Computed values

alpha-cristobalite SiO2 (101) surface, single silanol coverage 4.9 /nm², reaction O-SiMe2(NMe2)* + OH → O-SiMe(NMe2)(CH2)* + H2O (hydrogen abstraction by a radical; following O-H* + SiMe2(NMe2)2 → O-SiMe2(NMe2)* + HNMe2; the grafted Si is bonded to one O of the surface), cell cross-section 1.63 nm² parallel to the surface by ωB97M-V//r2SCAN+rVV10 with a CCSD(T) cluster correction (remark: not checked against measurements) -> reaction energy (from the separated reactants to the separated products) -0.72 eV, reaction energy (from the separated reactants to the adsorbed products, before desorption) -0.85 eV, desorption energy of the gaseous product 0.13 eV
monoclinic Al3Mo [C2/m, #12] by r2SCAN+rVV10//rev-vdW-DF2 (remark: not checked against measurements) -> harmonic free energy of formation at 200 °C -0.319 eV/atom, harmonic free energy of formation at 300 °C -0.313 eV/atom, harmonic free energy of formation at 400 °C -0.307 eV/atom
dissociative electron attachment to gas-phase VO(OH)3 forming OH⁻ and VO(OH)2 by r2SCAN-D4//ωB97X-D3(BJ) (remark: not checked against measurements) -> thermochemical threshold energy at 0 K 2.69 eV
A15 IrNb3, r2SCAN-relaxed structure by r2SCAN + Boltzmann transport with a constant mean free path (remark: this method missed its lab check; the mean Hall coefficient's sign depends on the scattering that is assumed) -> ordinary weak-field Hall coefficient at 295 K (negative if electron-like) -1.30 ×10⁻¹⁰ m³/C
reaction BCl2(g) + e⁻ → BCl⁻(g) + Cl(g) by ωB97M-V//ωB97X-D3(BJ) (remark: not checked against measurements) -> thermochemical threshold energy at 0 K 3.51 eV
amorphous In-Ga-Zn oxide (In:Ga:Zn = 3:1:1), Ga atom (with a share of the trapped electrons; neighbours O at 1.87, 1.90 and 1.91 Å; nearest metal In at 2.73 Å; 1.7 Å from the defect) at an O vacancy (charge 0; the missing O was bonded to 2 In, 1 Ga and 1 Zn; nearest metals In at 1.4 Å, Ga at 1.7 Å, Zn at 2.5 Å, In at 2.5 Å and In at 3.7 Å) by r2SCAN (remark: such values missed their lab check; a learned potential made the glass) -> quadrupole coupling C_Q of ⁷¹Ga 11.6 MHz, field-gradient asymmetry η 0.61
amorphous TiO2 with 4.1 OH/nm², HfCl4 adsorbed on a full inhibitor layer of trimethoxy(propyl)silane (bound by Si(nPr)(OMe)3 + H* → SiC5H13O2* + CH4O; 2.0 per nm²), cell footprint 1.46 nm² by transition-state theory on ωB97M-V//r2SCAN+rVV10 (remark: not checked against measurements; it binds more strongly between the inhibitors; one patch of a glass that a learned potential made; with estimated vibrations) -> Arrhenius activation energy of molecular desorption (250 °C) 1.60 eV, log10 of the rate constant of molecular desorption in s⁻¹ (150 °C) -0.5, log10 of the rate constant of molecular desorption in s⁻¹ (250 °C) 3.2, log10 of the rate constant of molecular desorption in s⁻¹ (350 °C) 5.6
H-terminated GaN(000-1), reaction GaCl(g) → GaCl* (adsorption of a growth species), H coverage of 3/4 monolayer, surface supercell of 1.05 nm² by HSE06-D3(BJ)//r2SCAN+rVV10 (remark: not checked against measurements) -> adsorption energy (negative if bound) -1.68 eV
MoO(OH)I2 on Mo(110) by optB88-vdW//rev-vdW-DF2 (remark: the same calculation in rev-vdW-DF2 missed its lab check) -> formation energy (against Mo(s), HI(g), H2O(g) and H2(g)) -6.70 eV
cubic AlPt [P2_13, #198], free-standing (111) slab, 1.13 nm thick,, thickness: 16 atomic layers, surfaces: nonequivalent, top termination: Pt, cut 0.87 Å above the next Al layer, temperature: 300 K, current direction: [1-21] by RPBE on rescaled r2SCAN geometries (remark: not checked against measurements) -> ballistic conductance per width (Fermi level shifted by -0.2 eV) 3.42 G₀/nm, ballistic conductance per width (Fermi level shifted by -0.1 eV) 3.61 G₀/nm, ballistic conductance per width (Fermi level shifted by +0.1 eV) 3.81 G₀/nm, ballistic conductance per width (Fermi level shifted by +0.2 eV) 3.33 G₀/nm
amorphous Al2O3 with 7.2 OH per nm², reaction GeH4 → GeH3* + H*, 1.11 nm² cell by optB88-vdW//r2SCAN+rVV10 (remark: r2SCAN+rVV10 missed its lab check on barriers; includes a surface proton's move; one patch of a glass that a learned potential made; the slab has a lower form) -> activation barrier (from the adsorbed state) 1.37 eV
P42/nmc tetragonal HfO2 containing 6.25% scandium and 6.25% niobium on the metal sites, zero stress, one Hf28Sc2Nb2O64 special quasirandom structure (SQS) by HSE06 (remark: the same calculation in r2SCAN+rVV10 missed its lab check; the tetragonal cell is distorted, and is tetragonal only on average; the cell is held, and may deform if free; linear only in small fields; functionals disagree widely) -> mean static permittivity (at fixed strain) 29.6, lowest principal static permittivity (at fixed strain) 17.5, middle principal static permittivity (at fixed strain) 22.7, highest principal static permittivity (at fixed strain) 48.6
gas-phase reaction HN(CH3)2 + Si(NH2)4 → NH3 + Si(NH2)3(N(CH3)2), second reactant: a molecular model of an amino group; surface modeled: silicon nitride by transition-state theory with Eckart tunneling on ωB97M-V//ωB97X-D3(BJ) (remark: not checked against measurements; part of the path wasn't followed, so the barrier may be higher) -> log10 of the rate constant in cm³ molecule⁻¹ s⁻¹ (100 °C, high-pressure limit) -29.4, log10 of the rate constant in cm³ molecule⁻¹ s⁻¹ (200 °C, high-pressure limit) -26.5, log10 of the rate constant in cm³ molecule⁻¹ s⁻¹ (300 °C, high-pressure limit) -24.5, log10 of the rate constant in cm³ molecule⁻¹ s⁻¹ (400 °C, high-pressure limit) -23.0
4H-SiC, La substitutional on Si, site 2a, first coordination shell 4 × C, average site–C distance 1.88 Å by r2SCAN with HSE06 band edges (remark: less sure for a partly filled d or f shell; the host's gap may be too narrow; this method missed its lab check) -> transition level above valence band (+2/+1) 0.33 eV, transition level below conduction band (+2/+1) 2.81 eV, transition level above valence band (+1/0) 0.76 eV, transition level below conduction band (+1/0) 2.38 eV, transition level above valence band (0/-1) 1.30 eV, transition level below conduction band (0/-1) 1.84 eV
Sc3Rh5B2 [P4/mbm], r2SCAN structure by PBEsol + Boltzmann transport with a constant relaxation time (remark: the same calculation in r2SCAN missed its lab check on Hall coefficients for a constant mean free path; so anisotropic that a polycrystal's value can lie far from the mean) -> ordinary weak-field Hall coefficient at 295 K (negative if electron-like) (field along a) 4.19 ×10⁻¹⁰ m³/C, ordinary weak-field Hall coefficient at 295 K (negative if electron-like) (field along c) 19.5 ×10⁻¹⁰ m³/C, ordinary weak-field Hall coefficient at 295 K (negative if electron-like) (averaged over directions) 9.30 ×10⁻¹⁰ m³/C
orthorhombic ZrHfO4 [Cmmm, #65], H at an interstitial site by HSE06 (remark: this charge state isn't settled) -> distance from the H atom to its nearest neighbour, Hf (charge -2) 1.95 Å
amorphous InGaZnO_x (In/Ga/Zn molar ratio 3/1/2), In atom (with a share of the trapped electrons; neighbours O at 2.07, 2.22 and 2.39 Å; nearest metal Zn at 2.75 Å; 1.7 Å from the defect) at an O vacancy (charge 0; the missing O was bonded to 1 In, 2 Ga and 1 Zn; nearest metals In at 1.7 Å, Ga at 2.0 Å, Zn at 2.1 Å, Ga at 2.2 Å and In at 3.7 Å) by LAK on r2SCAN geometries (remark: such values missed their lab check, which had only other elements; a learned potential made the glass; it may ionize in a larger cell) -> quadrupole coupling C_Q of ¹¹⁵In -428 MHz, field-gradient asymmetry η 0.50
amorphous Ta2O5 with 4.7 OH/nm², reaction O-H* + MoOCl4 → O-MoOCl3* + HCl, cell footprint 1.27 nm² by ωB97M-V//r2SCAN+rVV10 (remark: r2SCAN+rVV10 missed its lab check on barriers; a lower path may exist; a proton moves first, over the path's highest saddle; one patch of a glass that a learned potential made; other bonds change too; the slab has a lower form) -> transition-state energy (relative to the separated reactants, after a proton's move) -1.32 eV
Al-terminated L12 Al3Sc(100) with one adsorbed Cl atom per cell, surface unit cell of area 134 Å² by PBEsol + Boltzmann transport (remark: the same calculation in r2SCAN missed its lab check on pure metals) -> diffuseness 1 - p of electron scattering (share of drift momentum lost, 0 if specular) 0.155, added resistivity times thickness per surface of a thick film 4.13 μΩ cm nm, diffuse-scattering cross-section per defect 18.2 Å², rise in resistivity times thickness over the clean surface's, scaled to one defect per nm² 4.84 μΩ cm nm
InGaZnO4 [P2/m], N on O's site, with its cations ordered, on the O site with 2 Ga + 2 Zn neighbours at a mean 2.03 Å, net spin 1 μB at charge 0 and 0 μB at charge -1 by r2SCAN (remark: this method missed its lab check) -> transition level above valence band (0/-1) 1.29 eV, transition level below conduction band (0/-1) 0.50 eV
non-crystalline Si2N2O, reaction Si-O + NH3 → Si-NH2 + H-O of one molecule with one Si-O bond, one site picked for a low-lying TS, d(Si–O) = 1.63 Å, ∠Si–O–Si = 122°, attacked Si bound to 3 O + 1 N, leaving O to 2 Si by PBE0-D3(BJ) on r2SCAN+rVV10 geometries (remark: a learned potential made the glass; the attacked bond doesn't fully break) -> calculated gap of the cell at Γ (at the transition state) 5.94 eV, calculated gap of the cell at Γ (in the product) 5.87 eV
bare (010) surface of NiSi (space group Pnma, b < a and b < c), surface Si atom (bonded to 4 Ni and Si, and to Cl of the adsorbate; 0.1 Å above the adsorbate-free surface's top heavy atom) beside reacted GaCl3 (split into Cl2Ga (on Ni and Si) and Cl (on Si)), coverage 0.89 × 10¹⁴ cm⁻² by r2SCAN+rVV10 (remark: the thin slab distorts; the surface is metastable, as it has a lower form; other products may be lower) -> shortest bond length Si-Ni 2.26 Å, longest bond length Si-Ni 2.44 Å, bond length Si-Si 2.49 Å, bond length Si-Cl (to the adsorbate) 2.08 Å
the gas-phase reaction Si(NMe2)3(OiPr) → Si(NMe2)2(OiPr) + NMe2 by PBE0-D3(BJ) (remark: not checked against measurements) -> bond dissociation enthalpy at 298 K 396.7 kJ/mol, reaction entropy at 298 K and 1 bar 212 J/(mol K)
tetragonal HfSiO4 [I4_1/amd, #141], missing Si atom, net charge 0, spin quantum number 1, approx. C1 local symmetry by DD-PBE0 on HSE06 geometries (remark: such values missed their lab check; a lower, rearranged state exists; the state is in doubt; not corrected for spin contamination) -> zero-field splitting D (spin-spin part only) 55903 MHz, size of the zero-field splitting E (spin-spin part only) 301 MHz